SCAN0 run on cinnabar (mercury sulfide) (P3_221, #154), +4.5% shear strain between [1-100] and [11-20] finished: calculated band gap Eg = 3.33 eV; vs experiment: unstrained HgS (P3121): band gap = 2.0 eV (red form)
SCAN run on Sr2AuSbO6 (C2/m, #12) finished: calculated band gap Eg = 2.45 eV